Computed values

isolated neutral Kr–Ta diatomic system, head-on approach along the lowest potential curve found, at the stated c.m. energy by scalar-relativistic Hartree-Fock (remark: not checked against measurements) => r_min(E = 300 eV) 0.932 Å, r_min(E = 1000 eV) 0.683 Å, r_min(E = 3000 eV) 0.505 Å
otherwise H-passivated Si(001)-2×1 surface, reaction GeH3* + H* → GeH2* + H2(g) (elimination from an adsorbed fragment; the group's H leaves with the other site's H) at neighbouring atoms of two dimers in one row (Ge-GeH3 and Ge-H), 2.36 nm² supercell by rev-vdW-DF2//r2SCAN+rVV10 (remark: not checked against measurements) => activation energy 2.02 eV, Ea,rev (from an intermediate) 1.37 eV
Ni-terminated δ-Ni2Si(100) with Hf substituted for one Ni atom 3.8 Å below the surface, cell edges b₀ < a₀ < c₀ by BEEF-vdW on rescaled rev-vdW-DF2 geometries (remark: the same calculation in rev-vdW-DF2 missed its lab check on pure metals; the clean slab may be magnetic; a whole plane shifted sideways, so it may depend on the slab's size) => Hf-on-Ni substitutional formation energy E_form with chemical potentials from the elemental solids (Ni ferromagnetic) 0.98 eV
cyclo[CH(CH3)CH2CH2CH2CH2CH2]* → cyclo[C(CH3)CH2CH2CH2CH2CH2]* + H* on Mo(110) by RPBE//rev-vdW-DF2 => transition-state energy referenced to the vapor-phase reactant 1.69 eV
amorphous Al2O3 film surface with an areal OH density of 7.2/nm², bis(ethylbenzene)molybdenum adsorbed on a full inhibitor layer of butylphosphonic acid (bound by BuPO3H2 + OH* → PC4H10O3* + H2O; 5.4 per nm²), less one molecule per cell,, lateral cell area 1.11 nm², under 10 Pa of gas by transition-state theory on r2SCAN+rVV10 (remark: not checked against measurements; crowded by its periodic images; one patch of a glass that a learned potential made; the reference layer relaxed to a lower form; the slab has a lower form; with estimated vibrations) => log10 θ_mol,eq (fractional, non-reactive) at 250 °C -6.9
monoclinic HfO2 [P21/c], Pd on Hf's site, net spin 1 μB at charge -1 and 0 μB at charge -2, in a metastable form at charge -2 by r²SCAN (remark: a lower electronic state was found; the host also self-traps holes; such values missed their lab check) => luminescence band width at 0 K for capture of a hole by the defect with charge -2 0.49 eV
regular Hf-O bond near the interface of orthorhombic Hf0.5Zr0.5O2(100) on amorphous SiO2, 0.2 Å into the orthorhombic Hf0.5Zr0.5O2 from interface 1, total charge 0, reaction: among the atoms of Hf-O + H2O, a step that breaks Hf-O, O-Si and O-H and forms O-H by r2SCAN+rVV10 + transition-state theory with a kT/h prefactor (remark: one path at one site in one model; a more direct path may be much lower; not checked against measurements) => log10 of the zero-point-energy-corrected forward reaction frequency in Hz (s⁻¹) at 125 °C 2.5, log10 of the zero-point-energy-corrected forward reaction frequency in Hz (s⁻¹) at 400 °C 7.0, common logarithm of the zero-point-corrected back-reaction rate in s⁻¹ at 125 °C 5.4, common logarithm of the zero-point-corrected back-reaction rate in s⁻¹ at 400 °C 8.7
rhodium silicide (RhSi) [#198], off-center Cl on the Rh site by RPBE + defect scattering theory (remark: not checked against measurements; only the initial slope, as a whole at.% may add far less) => Δρ0/c in the dilute limit 569 μΩ cm per at.%
amorphous SiO2 film surface with an areal OH density of 4.1/nm², reaction [C2H3O2]* + MoO2Br2 → Br* + [C2H3O2]MoO2Br at a full inhibitor layer of acetic acid (bound by AcOH + OH* → C2H3O2* + H2O; 3.4 per nm²), lateral cell area 1.45 nm², under 10 Pa of gas by transition-state theory on HSE06-D3(BJ)//r2SCAN+rVV10 (remark: not checked against measurements; a higher saddle may lie on the way; an unconfirmed saddle; one patch of a glass that a learned potential made; the slab has a lower form; with estimated vibrations) => log k (base 10, k in s⁻¹) for the surface reaction from the adsorbed state at 400 °C -1.1
the gas-phase abstraction Ta(CH3)3Cl2 + SiH3 → Ta(CH3)3Cl + SiH3Cl by transition-state theory with Eckart tunneling on ωB97M-V//ωB97X-D3(BJ) (remark: not checked against measurements; part of the path wasn't followed, so the barrier may be higher; overstated, as the saddle lies below the reactants; strong spin-orbit coupling is left out) => log10 of the per-collision reaction probability at 100 °C in the high-pressure limit -0.6, log10 of the per-collision reaction probability at 200 °C in the high-pressure limit -1.2, log10 of the per-collision reaction probability at 300 °C in the high-pressure limit -1.7, log10 of the per-collision reaction probability at 400 °C in the high-pressure limit -2.0
amorphous WO3, OH coverage 4.1 nm⁻² (native WOx model), reaction O-H* + Mo(C6H6)2 → O-Mo(C6H6)(C6H6·H)*, surface cell area 1.46 nm² by r2SCAN+rVV10 (remark: one patch of a glass that a learned potential made) => d_H-C (new bond, product state) 1.09 Å, d_Mo-O (new bond, product state) 2.15 Å
amorphous In-Ga oxide (In:Ga = 1:5), In atom (bonded to 6 O; 3.96 Å from the defect) at an O vacancy (charge +2; the missing O was bonded to 2 In and 2 Ga; nearest metals Ga at 2.0 Å, In at 2.4 Å, In at 3.0 Å, Ga at 3.1 Å and In at 3.3 Å) by HSE06 on r2SCAN geometries (remark: such values missed their lab check, which had only other elements; a learned potential made the glass; includes a lasting rearrangement of the glass) => quadrupole coupling constant C_Q of ¹¹⁵In 176 MHz